Computed values

Formula, Symmetry, System, Method, Remark, Result
surface decomposition of WOI₂* to WOI* + I* on the Si termination of tetragonal-phase WSi₂(112), -, -, harmonic transition-state theory on r2SCAN+rVV10//rev-vdW-DF2, "the same calculation in rev-vdW-DF2 missed its lab check on barriers; no saddle, as the path falls straight to the products", "log10 of the backward rate constant in s⁻¹ (300 °C, per site at unit coverages) 6.3"
Au (gold), "Fm3̄m, No. 225", "intrinsic-type stacking fault on the (111) plane, ε_⊥ = −3% (tension positive), energies as enthalpies at the resulting constant normal stress", r²SCAN, not checked against measurements, fault energy 61.3 mJ/m²
the gas-phase ion-pair formation e⁻ + HfCl2(NMe2) → HfCl(NMe2)⁺ + Cl⁻ + e⁻, -, -, PBE0-D3(BJ)//ωB97X-D3(BJ), not checked against measurements, thermochemical threshold energy at 0 K 8.18 eV
O_i in a-In-Zn-O (In:Zn = 1:3), -, "at a site where it rests at charge 0 as a peroxide ion, with O bonded to Zn at 2.00 Å, Zn at 2.08 Å, Zn at 2.22 Å, and O bonded to Zn at 2.04 Å, In at 2.13 Å, Zn at 2.13 Å", HSE, "a learned potential made the glass; not checked against measurements, and a related check on crystals missed; one site in one model", transition level above valence band (0/-2) 1.37 eV
clean (111) facet of Pt, -, "MoCl5 adsorbed on a full inhibitor layer of trimethoxy(propyl)silane (bound by Si(nPr)(OMe)3 → SiC6H15O3* + ½ H2; 1.8 per nm²), in-plane cell area 1.67 nm², pressure of the gas 10 Pa", transition-state theory on rev-vdW-DF2//r2SCAN+rVV10, "not checked against measurements; it binds more strongly between the inhibitors; the adsorbed precursor is ionized, so this holds only at about one per cell; with estimated vibrations", "log10 of the equilibrium fractional coverage by the intact molecule, ignoring reactions (400 °C) -5.5"
CHC(C)NCHC* dissociation into CCHNCC* and CH* on Ni(111), -, -, harmonic transition-state theory on rev-vdW-DF2, this method missed its lab check on barriers, "log10 of the forward rate constant in s⁻¹ (200 °C) 6.4; log10 of the forward rate constant in s⁻¹ (300 °C) 7.6; log10 of the forward rate constant in s⁻¹ (400 °C) 8.5; log10 of the backward rate constant in s⁻¹ (300 °C, per site at unit coverages) 5.1"
gaseous SnCl3(hfac), -, hfac: hexafluoroacetylacetonato, PBE0-D3(BJ), -, dipole moment 2.98 D; HOMO energy -8.91 eV; computed HOMO-LUMO gap 5.14 eV; zero-point energy 186.7 kJ/mol; standard entropy at 298 K 598 J/(mol K); harmonic wavenumber of the strongest infrared band 1249 cm-1
wurtzite zinc(II) oxide, "P6₃mc, No. 186", "vacancy–H defect pair (v_O–Hᵢ), net spin moment: 0 μB for charge +3, 1 μB for charge +2, metastable defect configuration for charge +2", HSE, one charge is never the lowest (negative U); the pair isn't bound at some charges; such energies were too low in their lab check, vertical photoionization energy (electron release from charge +2) 1.93 eV; vertical emission energy if radiative (hole capture at charge +2) 0.62 eV
"Al-substituted rutile TiO₂ (16-f.u. supercell, 2 Al_Ti, 1 oxygen vacancy)", -, "lowest arrangement found, (101) film at 0% biaxial strain, space group Fmm2", HSE06 on r2SCAN+rVV10 geometries, not checked against measurements; functionals give different space groups; for one orientation of the dopants, computed band gap 3.51 eV
bare amorphous Al2O3, -, "etch step HBr(g) → Br (on 1 Al) + H (on 1 O) (HBr splitting its H-Br bond, starting over Al and O), 1.11 nm² cell", RPBE//r2SCAN+rVV10, not checked against measurements; one patch of a glass that a learned potential made, adsorption energy before reaction (negative if bound) 0.05 eV; reaction energy (from the separated reactants to the product) -1.88 eV
amorphous HfO₂ surface with an OH density of 6.7 nm⁻², -, "reaction O-H* + MoCl5 → O-MoCl4* + HCl at a full inhibitor layer of 3-hexyne (bound by hexyne + H* → C6H11*; 2.5 per nm²), in-plane cell area 1.19 nm², pressure of the gas 10 Pa", transition-state theory on HSE06-D3(BJ)//r2SCAN+rVV10, "not checked against measurements; an unconfirmed saddle; one patch of a glass that a learned potential made; the adsorbed precursor is ionized, so this holds only at about one per cell; with estimated vibrations", "log10 of the net rate per site in s⁻¹, ignoring competing reactions (250 °C) 2.8; log10 of the net rate per site in s⁻¹, ignoring competing reactions (400 °C) 2.1; log10 of the net rate per site in s⁻¹, ignoring competing reactions (550 °C) 1.6"
gaseous SiF2I2⁻, -, "doublet, anion of: difluorodiiodosilane", ωB97X-D3(BJ), -, zero-point energy 0.185 eV; lowest harmonic wavenumber 68 cm-1; highest harmonic wavenumber 844 cm-1